Calculated properties

[r2SCAN] Sc2Cd in P63/mmc (remark: without LO-TO splitting): highest zone-center phonon = 257 cm⁻¹
[PBEsol] SrPtAl2 in R3m (remark: without LO-TO splitting): highest zone-center phonon = 355 cm⁻¹